Calculated properties

| Formula | Case | Theory | Remark | Al–O stretching force constant for the nearest O atom [eV/Å²] | k_stretch(Al–O) for the 2nd–3rd closest O atoms to Al [eV/Å²] | Spring constant along the line from aluminum to the 4th closest oxygen atom [eV/Å²] | Al–Zn stretching force constant for the nearest Zn atom [eV/Å²] |
|---|---|---|---|---|---|---|---|
| B4 zinc oxide | Al interstitial defect, charge +3 | r2SCAN | rough, as an atom is too loosely held to be harmonic; its structure depends on the supercell's size | 16.7 | 12.5 | 10.6 | 4.6 |